Computed values

| crystal | space group | system | functional | electron effective mass [m₀] |
|---|---|---|---|---|
| LuO$_7$Si$_2$Y | C2 | +0.8% uniaxial strain parallel to [001] | PBE | 0.50 |
| Al$_5$N$_6$Sc | R3 | - | GLLB-SC | 0.34 |